Simulation summary

MoO(OH)Cl adsorbed on Mo/N-terminated β-Mo2N(001) | rev-vdW-DF2 (remark: this method missed its lab check) | formation energy referenced to solid Mo and gas-phase HCl, H₂O and H₂ -3.67 eV